Calculated properties

Formula & Functional & Remark & Result \\
\hline
ScPO₄(110) [I4₁/amd] covered by TaB(010) [Cmcm] & r2SCAN+rVV10 with HSE06 band edges & this method failed a lab check: a barrier's change between two metals on one substrate & n-type Schottky barrier 1.52 eV; p-type Schottky barrier 5.19 eV \\
film of Mo₅Si₃ on Ge(111) & r2SCAN with HSE06 band edges & - & n-type Schottky barrier 0.66 eV; p-type Schottky barrier -0.01 eV \\
Ru(0001) on Sr-ended SrHfO3(010) (orthorhombic perovskite structure) & r2SCAN+rVV10 with HSE06 band edges & - & n-type Schottky barrier 2.43 eV \\
GdScO₃(100) [Pnma] covered by VIr₃(110) [Pm3̄m] & r2SCAN+rVV10 with HSE06 band edges & this method failed a lab check: a barrier's change between two metals on one substrate; 4f levels left out & n-type Schottky barrier 2.86 eV; p-type Schottky barrier 3.42 eV \\
GeO₂(101̄0) [P3₁21] covered by MoO₂(100) [P2₁/c] & r2SCAN+rVV10 with HSE06 band edges & this method failed a lab check: a barrier's change between two metals on one substrate & n-type Schottky barrier 0.87 eV; p-type Schottky barrier 4.56 eV \\
BaSrTi₂O₆(100) [I4mm] [perovskite (110)] covered by SrSn(111) [Cmcm] & r2SCAN+rVV10 with HSE06 band edges & this method failed a lab check: a barrier's change between two metals on one substrate & n-type Schottky barrier 0.07 eV; p-type Schottky barrier 3.23 eV \\
Y₆WO₁₂(112̄0) [R3̄] covered by Nb₂AlC(0001) [P6₃/mmc] & r2SCAN+rVV10 with HSE06 band edges & this method failed a lab check: a barrier's change between two metals on one substrate & n-type Schottky barrier 0.17 eV; p-type Schottky barrier 4.25 eV \\
film of Dy on InGaP₂(001) & r2SCAN with HSE06 band edges & this method failed a lab check: a barrier's change between two contacts on one III–V crystal; this method failed a lab check: a barrier's change between two nitrides or other such compounds on Si or Ge; 4f levels left out & n-type Schottky barrier 0.50 eV; p-type Schottky barrier 1.24 eV \\